DFT results

formula, space group, system, functional, remark, valence band maximum below the vacuum level [eV]
(110) Ba2CdP2 surface, "Cmc21, No. 36", 12.9 Å thick layer, LDA, -, 2.81
MgZnSe2, I-42d, "(110) surface, 6.2 Å film", PBEsol, -, 5.87
(100) LaBiO2Te surface, "I4mm, No. 107", 8.1 Å thick layer, PBEsol, -, 3.97
(110) ordered Ga0.2Al0.8N surface, "I4/m, No. 87", 18.3 Å thick layer, r2SCAN, -, 5.29
In2Ga4Te5Se, -, "Ga_In^{0} center (next to 1 Ga, 2 Se and 1 Te) in a sheet, periodic cell with 36 atoms", r2SCAN, doubtful, 5.36
(010) Mn2TiSe4 surface, "Cm, No. 8", 7.0 Å thick layer, r2SCAN, -, 5.31
K2CuVSe4, Fddd, "(100) surface, 6.9 Å film", HSE06, "doubtful: the run may have ended in a false, metastable or unconverged electronic or spin state", 4.44
(11-20) KZn4P3 surface, "R-3m, No. 166", 8.0 Å thick layer, r2SCAN, -, 4.40